The (111) surface of delta′-LiAl3 in Pm-3m, cubic (11.6 Å thin film) was studied in LDA (VWN) (remark: doubtful: it includes the strain energy of another functional's geometry), where its surface formation energy equals 0.94 J/m^2. The (11-20) surface of hexagonal molybdenum monophosphide (8.0 Å thin film) was studied in PET-OMat-S (machine-learned potential), where its surface formation energy equals 2.29 J/m^2. Within LDA, the (10-10) surface of Ni2In3 in P-3m1 (7.5 Å film) is found to have a surface formation energy of 1.71 J/m^2. The (110) surface of LiPdGa2 in Fm-3m (6.6 Å film) was studied in PBE, where its surface formation energy equals 0.76 J/m^2. The (110) surface of zinc-blende cadmium monoxide (7.2 Å thin film) was studied in PBEsol, where its surface formation energy equals 0.81 J/m^2. When CdO (Fm-3m) is measured, the mean surface energy is 0.5 J/m² (rough surface enthalpy from heat of dissolution of powder, heat of solution calorimetry). Within PBEsol, the (11-20) surface of ZrNbCN in P3m1, trigonal (4.7 Å thin film) is found to have a surface formation energy of 3.19 J/m^2. Within PBE, the (100) surface of ordered W0.5Mo0.5 in Cmmm, orthorhombic (6.3 Å thin film) (remark: doubtful: it includes the strain energy of another functional's geometry) is found to have a surface formation energy of 3.81 J/m^2. Within PBEsol, the (11-20) surface of CaCdGeP2 in P63mc, hexagonal (4.0 Å thin film) is found to have a surface formation energy of 0.63 J/m^2. Within SevenNet-0 (machine-learned potential), the (11-20) surface of ordered Mg0.5Cd0.5S0.5Te0.5 in P3m1, trigonal (4.3 Å thin film) is found to have a surface formation energy of 0.20 J/m^2. Within LDA (VWN), the (001) surface of B1 indium mononitride (7.1 Å thin film) (remark: doubtful: it includes the strain energy of another functional's geometry) is found to have a surface formation energy of 1.11 J/m^2. Within PET-OMAD-S (machine-learned potential), the (11-20) surface of AgSbTe2 (silver antimony ditelluride) in R-3m, rhombohedral (4.4 Å thin film) is found to have a surface formation energy of 0.28 J/m^2. The (010) surface of HfTiSi2 in P21/m (5.6 Å film) was studied in r2SCAN (remark: doubtful: it includes the strain energy of another functional's geometry), where its surface formation energy equals 1.91 J/m^2. The (10-10) surface of RuNi in R-3m, rhombohedral (5.3 Å thin film) was studied in PW91 (remark: doubtful: it includes the strain energy of another functional's geometry), where its surface formation energy equals 2.65 J/m^2. Within r2SCAN, the (0001) surface of dhcp aluminium in P63/mmc, hexagonal (4.7 Å thin film) (remark: doubtful: it includes the strain energy of another functional's geometry) is found to have a surface formation energy of 0.83 J/m^2. As measured, Al (Fm-3m) has a mean surface energy of 0.98 J/m² (crystal-vapor). Within PBE, the (10-10) surface of Ti2NCl in P-3m1, trigonal (7.9 Å thin film) (remark: doubtful: it includes the strain energy of another functional's geometry) is found to have a surface formation energy of 0.59 J/m^2. The (101) surface of KInTe2 in I4/mcm, tetragonal (11.1 Å thin film) was studied in MACE-MPA-0 (machine-learned potential), where its surface formation energy equals 0.28 J/m^2. Within PBEsol, the (100) surface of Ti5C2N3 in C2/m, monoclinic (4.4 Å thin film) (remark: doubtful: it includes the strain energy of another functional's geometry) is found to have a surface formation energy of 4.52 J/m^2. Within revPBE, the (100) surface of t-hafnium(IV) oxide (8.9 Å thin film) (remark: doubtful: it includes the strain energy of another functional's geometry) is found to have a surface formation energy of 1.29 J/m^2. Within SevenNet-l3i5 (machine-learned potential), the (101) surface of Zr2Si in I4/mcm (4.1 Å film) is found to have a surface formation energy of 1.78 J/m^2. Within MACE-MPA-0 (machine-learned potential), the (11-20) surface of In2GaAs3 in P3m1, trigonal (6.3 Å thin film) is found to have a surface formation energy of 0.48 J/m^2. Within PET-OMAD-S (machine-learned potential), the (001) surface of rock-salt CaTe in Fm-3m (15.7 Å film) is found to have a surface formation energy of 0.32 J/m^2. Within PBEsol, the (010) surface of ordered Sb2Se0.5Te2.5 in C2/m, monoclinic (6.3 Å thin film) is found to have a surface formation energy of 0.51 J/m^2. Within PBE, the (001) surface of IrRh2Al3 in C2/m, monoclinic (19.0 Å thin film) (remark: doubtful: it includes the strain energy of another functional's geometry) is found to have a surface formation energy of 1.84 J/m^2. The (001) surface of keatite (SiO2) in P43212 (4.6 Å film) was studied in Tersoff (force field), where its surface formation energy equals 1.38 J/m^2. In the lab, SiO2 (amorphous) shows a mean surface energy of 0.259 J/m² (296 K, surface enthalpy, dried precipitated silica gel, heat of solution calorimetry). Within r2SCAN, the (100) surface of LaIrGe3 in I4mm, tetragonal (11.2 Å thin film) is found to have a surface formation energy of 1.05 J/m^2. Within MACE-MPA-0 (machine-learned potential), the (100) surface of NiCu6 in C2/m, monoclinic (12.4 Å thin film) is found to have a surface formation energy of 1.48 J/m^2. Within vdW-DF-cx, the (100) surface of tetragonal palladium difluoride (4.8 Å thin film) (remark: doubtful: it includes the strain energy of another functional's geometry) is found to have a surface formation energy of 0.68 J/m^2. The (010) surface of TiSi (titanium monosilicide) in Cmmm, orthorhombic (6.2 Å thin film) was studied in PBE (remark: doubtful: it includes the strain energy of another functional's geometry), where its surface formation energy equals 1.07 J/m^2. Within SevenNet-l3i5 (machine-learned potential), the (11-20) surface of ThAl2 in P6/mmm, hexagonal (11.0 Å thin film) is found to have a surface formation energy of 1.17 J/m^2. The (100) surface of LiSr2ReO6 in I4/m, tetragonal (8.3 Å thin film) was studied in MACE-MPA-0 (machine-learned potential), where its surface formation energy equals 0.95 J/m^2. Within r2SCAN, the (010) surface of orthorhombic zirconium ruthenium phosphide (5.8 Å thin film) (remark: doubtful: it includes the strain energy of another functional's geometry) is found to have a surface formation energy of 2.38 J/m^2. Within PET-OMAD-S (machine-learned potential), the (10-11) surface of AuInSn in R-3m, rhombohedral (8.0 Å thin film) is found to have a surface formation energy of 0.66 J/m^2.